With HSE06 on r²SCAN geometries, we obtain for cubic BN (F-43m) with Be/(Be+B) = 6.25% (5.3×10²¹ cm⁻³) (periodic dopants in the neutral charge state, lattice vectors of the r2SCAN-relaxed undoped host, spin-orbit effects omitted) (remark: this method missed its lab check) a theoretical host band gap change from the same number of free holes alone (jellium countercharge, no dopant atoms) of -0.043 eV, an optical effective mass of the undoped host with the same number of holes in a jellium background of 0.714 m0 and an unscreened plasmon energy of the undoped host at matched hole density in a homogeneous neutralizing background of 3.20 eV. Calculations on the Li_Ga–Hᵢ complex in wurtzite gallium nitride (P6₃mc) (charge 0, spin 1/2, about Cs symmetry, nucleus: H with 1 N at 1.01 Å and 1 Li at 1.90 Å, part of the defect, 2.82 Å from the atom with the most spin) with PBEsol on HSE06 geometries yield an isotropic ¹H HFCC a_iso of -0.35 MHz, an axial component b of the ¹H hyperfine tensor (with A∥ = a + 2b) of 1.72 MHz and a net spin within the atom's Voronoi cell of 0.001 electrons. With HSE, we obtain for near-interface Al_Ga with added F in a-SiO₂/a-InGaZnO₄ (model 2) (z = 6.4 Å into amorphous InGaZnO₄, with z = 0 at interface 1) (remark: one site in one model; the passivant doesn't stay bonded at the defect; includes a wider rearrangement of the stack; this method missed its lab check) a thermodynamic transition level ε(+1/-1) relative to the valence band maximum of amorphous InGaZnO₄ of 1.35 eV. Calculations on the recoil ejection of SiH from the surface of (100) face of Si₀.₅Ge₀.₅ with a dimer reconstruction of 2×1 periodicity and one chemisorbed hydrogen per dimer atom (kick 50° from the outward normal at a random open azimuth to the group SiH as a whole, which has 3 Si-Ge bonds to the surface and whose Si lies 1.47 Å below the highest atom, 1.22 nm² cell at 0 K) with r²SCAN (remark: on a coarse k-mesh that may miss the band edges) yield a theoretical Eg (slab, before recoil) of 1.71 eV. With r²SCAN+rVV10, we obtain for the band of the antisymmetric N-H stretch of weakly hydrogen-bonded NH2 bonded to Si (one mode per cell) at the reacting site after the step N-H* + HfCl4 → N-HfCl3* + HCl on amorphous Si₃N₄ with surface NH₂ (4.3 nm⁻²) and NH (4.3 nm⁻²) (simulation cell of 1.2 nm²) (remark: not checked against measurements; one small patch, and a learned potential made the glass; the product may have lower forms) an integrated IR absorption intensity per cell, polarised along the surface normal of 0.0 km/mol. Calculations on the planar-constrained layered hexagonal phase of Al₀.₇₅Sc₀.₂₅N with 8.33% of the cations replaced by Be and 8.33% of the anions by O (cell and ions relaxed to zero stress, single Al₃₂Sc₁₂Be₄N₄₄O₄ SQS cell) with DFT-LDA (remark: not checked against measurements) yield an energy relative to the wurtzite-type (B4) structure of 74.3 meV per formula unit. Calculations on an O vacancy holding one H (charge 0; as H on metal; the missing O was bonded to 2 In and 1 Zn; nearest metals In at 2.1 Å, Zn at 2.5 Å, In at 2.5 Å, Zn at 2.6 Å and Zn at 3.7 Å) in low-density a-InGaZnO₄ model with ρ = 4.75 g·cm⁻³ with HSE06 on r²SCAN geometries (remark: not checked against measurements; a learned potential made the glass; this form is never the stable one in HSE06) yield a standard deviation σ of the entire In, Ga and H hyperfine pattern in ESR of 784.4 mT, an rms width of the whole ESR spectrum from In, Ga and H hyperfine coupling with the dominant nucleus omitted of 12.4 mT and an effective fraction of the ~170-atom cell over which the spin is delocalised (participation ratio) of 0.017. Calculations on an O atom (bonded to 1 In, 2 Ga and 1 Zn at 1.89 to 2.36 Å) in amorphous In-Ga-Zn oxide (In:Ga:Zn = 2:1:1) (defect-free, quenched sample 8) with r²SCAN with semicore states (remark: such values missed their lab check; a learned potential made the glass) yield a ¹⁷O quadrupolar coupling constant C_Q of -3.49 MHz. With HSE06 on r²SCAN geometries, we obtain for an In atom (bonded to 6 O; 3.39 Å from the defect) at an O vacancy (charge +2; the missing O was bonded to 2 In and 2 Zn; nearest metals Zn at 1.8 Å, In at 2.6 Å, Zn at 2.6 Å, In at 2.7 Å and In at 3.4 Å) in amorphous multicomponent oxide with In, Ga and Zn cations in a mole ratio of 2:1:3 (remark: such values missed their lab check, which had only other elements; a learned potential made the glass; includes a lasting rearrangement of the glass) a ¹¹⁵In nuclear quadrupole coupling constant (C_Q) of -116 MHz. With GGA-PBEsol, we obtain for the band of the skeletal bend at N bonded to two Au and two C (mixed with the rock of CH3 bonded to N; the higher in wavenumber of 2 such; one mode per cell) at the reacting site after the step SiMe3(NMe2) → SiMe3* + NMe2* on clean Au(111) (simulation cell of 1.2 nm²) (remark: not checked against measurements; the real surface's full reconstruction is left out; the product may have lower forms) an integrated IR absorption intensity per cell, polarised along the surface normal of 0.2 km/mol. With LAK on r²SCAN geometries, we obtain for GaP:Se (F-43m, N_Se = 7.7×10²⁰ cm⁻³, 3.12% of P sites) (periodic dopants in the neutral charge state, lattice vectors of the r2SCAN-relaxed undoped host, spin-orbit effects omitted) (remark: the same calculation in HSE06 missed its lab check) a theoretical doped-minus-undoped band gap difference using the host-like band edges of -0.002 eV. Calculations on the Si–Si bond of the Si cluster SiH(SiH₃)₂–SiH₃ oxidized by aqueous H₂O₂ in the presence of H₃O⁺ (extra explicit H2O: 3, etchant: 1 M and preassociated, oxidation: single-step) with r²SCAN-D4/SMD//B3LYP-D4 (remark: this method missed its lab check; the change with temperature is unreliable; another saddle is lower in this method) yield a log10 k (Eyring, per bond, k in s⁻¹, 80 °C, 1 M preassociated etchant) of -4.4. Calculations on an O atom (neighbours Ga at 1.90 Å (which has 4 O), Zn at 1.99 Å (4 O), Zn at 2.07 Å (4 O), Zn at 2.10 Å (4 O); 2.2 Å from the defect) at an O vacancy (charge +2; the missing O was bonded to 2 Ga and 1 Zn; nearest metals Ga at 2.0 Å, Zn at 2.5 Å, Zn at 3.1 Å, Ga at 3.2 Å and Zn at 3.4 Å) in amorphous multicomponent oxide with In, Ga and Zn cations in a mole ratio of 1:3:6 (convolved with a 1 eV broadening function, energies calibrated on the observed peak of ZnO) with r²SCAN with half a core hole (remark: not checked against measurements; a learned potential made the glass; includes a lasting rearrangement of the glass) yield a peak absorption cross section at the oxygen K edge (1st peak out of 2) of 1.26 Mb and a cross section at the 2nd of 2 maxima in the O K-edge NEXAFS of 0.62 Mb. Calculations on the gas-phase protolysis Pt(acac)2 + HN(CH3)2 → Pt(N(CH3)2)(acac) + Hacac (Hacac: acetylacetone (enol), acac: acetylacetonate) with PBE0-D3(BJ)//ωB97X-D3(BJ) (remark: the same calculation in ωB97M-V missed its lab check on transition metals' reaction enthalpies; a species has a lower, rearranged form) yield a ΔH of reaction at 298 K of 132.2 kJ mol⁻¹. Calculations on RuCp2 adsorbed on bare NiSi(010), in the setting Pnma, whose b is the shortest axis (adsorbed without dissociation, 0.89/nm²) with rev-vdW-DF2 (remark: not checked against measurements; may include a relaxation of the slab itself; partly dissociated, with a bond stretched by over 18%; the thin slab distorts; the surface is metastable, as it has a lower form) yield an E_ads (negative for stable adsorption) of -1.95 eV. With HSE06 ΔSCF on r²SCAN+rVV10 geometries, we obtain for a surface Hf atom (bonded to 5 O and H; 0.9 Å below the adsorbate-free surface's top heavy atom; one of 2 alike) beside reacted GeH4 (split into GeH3 (on O) and H (on Hf)) on bare monoclinic HfO2(001) (coverage 0.95 per nm²) (remark: its lab check passed, but had no case like this; the surface is metastable, as it has a lower form; other products may be lower; less sure for a transition metal in a compound) a XPS chemical shift of Hf 4f7/2 from the substrate component of 0.00 eV. With r²SCAN on r²SCAN+rVV10 geometries, we obtain for an Al atom (in C3H11AlN; bonded to 2 H and N, and to 3 Mo of the surface) of reacted AlH3(NMe3) (split into C3H11AlN (on Mo) and H (on Mo)) on bare Mo(110) (coverage 0.89 per nm²) (remark: other products may be lower) a ground-state partial charge on Al from Bader analysis of 1.55 e, a Bader charge of Al with the core hole (hole charge included) of 0.77 e and an adsorbate Bader electron gain in the core-hole state (overstates charge transfer) of 1.41. With r²SCAN, we obtain for Si on C's site at the 90° Shockley partial in C (Fd-3m) (Burgers vector 1/6⟨112⟩, line along ⟨110⟩, glide plane (111), core structure: glide set, with the double-period reconstruction, one defect per 10.1 Å of line) (remark: not checked against measurements) an ε(0/-1) − E_VBM,bulk at the core of 3.19 eV. With HSE, we obtain for an O vacancy complexed with added hydrogen near the interface of a Si₄O₅N₂ film with its Si(001) substrate (0.6 Å from interface 2 on the Si side) (remark: one site in one model; shallow levels aren't counted; a nearby site is lower; a lower state of another sort isn't counted) a q(EF = E_VBM), Si of 1 e and a stable charge state at the Si CBM of -1 e. With RPBE//r²SCAN+rVV10, we obtain for the removal of one surface atom as Ag(g) on initially bare Ag(100), after adsorbing 12.0 F per nm² (1.33 nm² cell) (remark: not checked against measurements; a rebuilt layer, which a real surface needn't reach; an upper bound) an E_removal (easiest site found, any ligands from the surface) of 2.24 eV. Calculations on bulk SnO₂ (P42/mnm) in which I substitutes for 3.12 mol% of the O (dopant density 1.7×10²¹ cm⁻³) (neutral dopant array, unrelaxed cell (undoped r2SCAN lattice), site symmetry m, SOC off) with LAK on r²SCAN geometries (remark: not checked against measurements; the host is distorted throughout the cell; another form is close in energy, and other methods may prefer it; the Fermi level is uncertain) yield an EF − EC of 1.460 eV. Calculations on an O atom (bonded to 3 Hf at 2.12 to 2.34 Å; 3.5 Å from the defect's centre; 2.1 Å into the amorphous HfO2 from the interface) at an O vacancy (charge +2; 4.4 Å into the amorphous HfO2 from the interface) in a stack of amorphous HfO₂/amorphous In₃GaZn₂O₈ heterostructure with PBEsol ΔSCF on HSE06 geometries (remark: atoms' shifts narrowly missed their lab check; one small model of the interface; includes a wider rearrangement of the stack; atoms move off their sites; the defect has rebonded away from its first site) yield an O 1s core-level shift with respect to the mean binding energy in the interior of a-HfO₂ without the defect of 0.26 eV, an initial-state contribution to the O 1s core-level shift relative to the mean line position inside defect-free amorphous HfO₂ of 0.51 eV and a core-hole relaxation contribution to the O 1s chemical shift vs. the defect-free a-HfO₂ interior average of -0.25 eV. Calculations on an ordered monolayer of the amine C4H11N (R-NH2 → RNH2*, R = butyl) on clean Ta(110) (4.35 molecules per square nanometre, with 1 in the computational cell) with optB88-vdW on rev-vdW-DF2 geometries (remark: this kind of calculation missed its lab check; such changes were mostly too negative; noisy by about 0.05 eV) yield a ΔWF upon coating of -2.77 eV. With LAK on r²SCAN geometries, we obtain for an O atom (bonded to 2 Ga and 1 Zn; 2.85 Å from the defect) (the lower in coupling of 2 such) at interstitial H (charge -1; as a hydroxyl; nearest metals Zn at 2.5 Å, Ga at 2.5 Å, Zn at 2.6 Å, Ga at 2.7 Å and Zn at 2.8 Å) in amorphous In-Ga-Zn oxide (In:Ga:Zn = 1:1:2) (remark: such values missed their lab check; a learned potential made the glass; metals trap two of the electrons, and in HSE06 such forms are almost never as stable as charge +1; includes a lasting rearrangement of the glass) a ¹⁷O quadrupolar coupling constant C_Q of 5.09 MHz. Calculations on the solution-phase reaction S(O)₂(OH)(OOH) + GeH(OH)₂(GeH₃) → H₂SO₄ + GeH(OH)₂(OGeH₃) (solvent: water) (pure water as a continuum only, non-dissociated solutes at 1 mol/L) with ωB97M-V/SMD//B3LYP-D4 (remark: checked against only a few measurements) yield a free-energy change ΔG from reactants to products at 25 °C of -396.0 kJ mol⁻¹ and an electronic energy difference ΔEel (products minus reactants) of -399.3 kJ mol⁻¹. With r²SCAN, we obtain for Pca2₁ HfO₂ with Sc on 3.12% and P on 3.12% of the cation sites (fully relaxed, one Hf₃₀ScPO₆₄ special quasirandom structure (SQS), single-domain, x_1 along the long axis and x_3 along P, with P referenced to fluorite) (remark: not checked against measurements) an elastic stiffness C11 of 338 GPa, an elastic stiffness C22 of 379 GPa, an elastic stiffness C33 of 378 GPa, an elastic stiffness C23 of 132 GPa, an elastic stiffness C13 of 104 GPa and an elastic stiffness C12 of 128 GPa. Calculations on the Se_Si–Zn_Si complex in c-silicon (charge +1, spin 1/2, about Cs symmetry, nucleus: Zn with 3 Si at 2.33 to 2.40 Å and 1 Se at 2.62 Å, part of the defect, 2.4 Å from the atom with the most spin) with r²SCAN on HSE06 geometries (remark: probably depends on the cell's size; the sign means little, as η is near 1) yield a quadrupole coupling constant of ⁶⁷Zn of -35.9 MHz. Calculations on SiGe (F-43m) with 6.25% of the Ge atoms replaced by Zn (1.5×10²¹ cm⁻³) (ordered alloy, periodically repeated neutral dopants, lattice constants fixed at the undoped r2SCAN values, no SOC) with TASK on r²SCAN geometries (remark: not checked against measurements) yield a Fermi energy measured down from the top of the valence band in the dopant-free host with as many holes and a uniform neutralizing background of 0.739 eV. Calculations on NiCl₂* → NiCl* + Cl* on Al/Ni-terminated NiAl(110) with 5.3 preadsorbed C₂H₅ per nm² (A = 0.94 nm²) with r²SCAN+rVV10//rev-vdW-DF2 (remark: the same calculation in rev-vdW-DF2 missed its lab check on clean surfaces' barriers; the layer has a lower arrangement that the search missed; the saddle has no imaginary mode on a rigid slab; counts from the reactant's rearranged layer; the top may be too high, as its layer is in a higher form than the reactant's) yield an apparent activation barrier, referenced to the gas-phase reactant of -2.34 eV and a difference in gas-referenced transition-state energy between the covered and clean surfaces (covered − clean) of 0.22 eV. With ωB97X-D3(BJ), we obtain for the reactant complex of the gas-phase oxygen transfer Ir(hfac)(CO) + N2O → IrO(hfac)(CO) + N2 (singlet; hfac: hexafluoroacetylacetonate) an entropy minus the summed entropies of the isolated reactants, all at 1 bar and 298 K of -157.6 J/(mol K), an Ir···N separation in the additional bonding contact between the reactants of 1.97 angstrom, a Mayer bond order of the additional Ir–N bond between the two reactants of 0.66 and a q_Hirshfeld (first reactant fragment) of -0.13 e. Calculations on Al-terminated D023-ZrAl₃(110) under thermal ALD of ZrAl₃ with ZrCl₄ and Al(C₂H₅)₃ pulses in that sequence (doses: 10 Pa for 2 s then 100 Pa for 10 s, with 5 s purges) with a mean-field microkinetic model on RPBE//rev-vdW-DF2 (worse than guessing on published processes) (remark: this model missed its lab check; no growth of ZrAl3, with solid ZrC favoured; that may be false, as this functional puts deposition too far uphill) yield a net Al gain per ALD cycle at a substrate temperature of 200 °C of 0.040 atoms/nm² and a net Zr gain per ALD cycle at a substrate temperature of 200 °C of 0.013 atoms/nm². With PW6B95-D3(BJ)//ωB97X-D3(BJ), we obtain for the gas-phase formation of Al(OH)₂Cl and HCl from Al(OH)Cl₂ and H₂O by protonolysis a ΔH of reaction at 298 K of 18.7 kJ mol⁻¹.